DFT results

| Formula | Space group | Theory | Shear modulus G [GPa] | Elastic modulus [GPa] | Poisson ratio | Density [g/cm³] | Bulk modulus [GPa] | Ranganathan–Ostoja-Starzewski anisotropy index |
|---|---|---|---|---|---|---|---|---|
| Sc2MgPd4Zn | R-3m | DFT (r2SCAN) | 26.5 | 74.1 | 0.40 | 7.71 | 122 | 3.0 |